compound, symmetry, system, theory, remark, electron band mass [m_0]
BaF6Ru, R-3m, -, r²SCAN, doubtful, 6.66
C7H10Se5, P1, -, rVV10, doubtful, 3.49
CaCu2Se2, P-3m1, in the unit cell of CaCu2S2, HSE12s, -, 0.19
Mg6S4SeTe, Cm, -, r2SCAN+rVV10, -, 0.26
AgLuS2, I41md, external pressure of 1.5 GPa, SCAN, -, 0.27
Cd3Se4TeZn2, R3m, -, r2SCAN+rVV10, doubtful: the gap is so narrow that the bands may be inverted, 0.08
BaMg2O3, Immm, -, AM05, -, 0.55
Hg2PbS2Se, C2, in the unit cell of CdHg2S2Se, AK13, -, 0.44